With PBEsol ΔSCF on r²SCAN+rVV10 geometries, we obtain for a C atom (in C12H31AlN3; bonded to 2 H, N and C; C-N 1.45 Å, C-C 1.53 Å; one of 4 alike) of reacted Al(NEt2)3 (turned into C12H31AlN3 (with H from the slab, on O)) on (101)-oriented α-cristobalite SiO2 with a single-silanol surface concentration of 4.9 × 10¹⁴ cm⁻² (adsorption density 0.61 nm⁻²) (remark: not checked against measurements; other products may be lower) a core-level C 1s binding-energy shift (relative to C bonded to 2 H, N and C in gaseous Al(NEt2)3) of 0.05 eV.

Calculations on a C atom (in C8H19N2Si; bonded to N and 3 C; one of 2 alike) of reacted SiH2(NHtBu)2 (split into C8H19N2Si (on N and Si), H (on Si) and 2 × H (on N)) on beta-Si3N4 (0001) (clean surface) (adsorption density 0.67 nm⁻²) with PBEsol ΔSCF on r²SCAN+rVV10 geometries (remark: not checked against measurements; the surface is metastable, as it has a lower form; other products may be lower) yield a core-level C 1s binding-energy shift (relative to C bonded to N and 3 C in gaseous SiH2(NHtBu)2) of 0.10 eV.

With r²SCAN ΔSCF on r²SCAN+rVV10 geometries, we obtain for a C atom (in CH3; bonded to 3 H, and to Ti of the surface) of the adsorbed product of the step AlMe2(OiPr) → AlMe(OiPr)* + Me* on pristine TiN (100) facet (adsorption density 0.86 nm⁻²) (remark: not checked against measurements; the program warned about the relaxation's electronic state; the product may have lower forms; the hole is probably overscreened in this small cell) a ΔBE (C 1s, adsorbate-free surface WF added) vs. C bonded to 3 H and Al in the gas-phase DMAI monomer, AlMe2(OiPr) of -3.65 eV and a final-state (screening) part of the C 1s shift (relative to C bonded to 3 H and Al in gaseous AlMe2(OiPr), after adding the adsorbate-free surface's work function) of -2.53 eV.

Calculations on a C atom (in C9H24N3Zr; bonded to 3 H and N; one of 3 alike) of the adsorbed product of the step O-H* + Zr(NEtMe)4 → O-Zr(NEtMe)3* + HNEtMe on hydroxylated (001) face of monoclinic-phase ZrO2 bearing 7.5 bridging OH groups per square nanometer (adsorption density 0.93 nm⁻²) with HSE06 ΔSCF on r²SCAN+rVV10 geometries (remark: not checked against measurements; the product may have lower forms) yield a ΔE_B C 1s relative to Zr(NEtMe)4 in the gas phase, C with 3 H and N neighbours, averaged over 4 atoms of -0.61 eV.

With PBEsol ΔSCF on r²SCAN+rVV10 geometries, we obtain for a C atom (in C5H2F6O2; bonded to 3 F and C; C-F 1.33 to 1.36 Å, C-C 1.54 Å) of reacted hexafluoroacetylacetone (enol) (inserted into a surface Si-Si bond) on Si(100)-(2×1), with one F on each dimer atom (coverage 0.85 per nm²) (remark: not checked against measurements; other products may be lower) a C 1s BE shift relative to the C site in gaseous H(hfac) with bonds to 3 F and C and heavy-atom neighbors at 1.34, 1.34, 1.34 and 1.52 Å of -1.35 eV.

With PBEsol ΔSCF on r²SCAN+rVV10 geometries, we obtain for a C atom (in a molecule with no bond to the surface; bonded to 4 C; C-C 1.51 to 1.54 Å) of intact adsorbed 2,2,6,6-tetramethyl-3,5-heptanedione (enol) on hydroxylated α-Al2O3(0001), with 15.3 bridging OH per nm² (coverage 0.73 per nm²) (remark: not checked against measurements) a core-level C 1s binding-energy shift (relative to C bonded to 4 C in gaseous Hthd, 1.51, 1.53, 1.54 and 1.54 Å from its heavy neighbours) of -0.35 eV.

With RPBE ΔSCF on r²SCAN+rVV10 geometries, we obtain for a C atom (bonded to O and 3 C; C-O 1.44 Å, C-C 1.53 Å; one of 3 alike) of intact adsorbed Hf(OtBu)4 on Mo(110) (clean surface) (adsorption density 0.65 nm⁻²) (remark: not checked against measurements) a core-level C 1s binding-energy shift (relative to C bonded to O and 3 C in gaseous Hf(OtBu)4, after adding the adsorbate-free surface's work function) of -0.43 eV.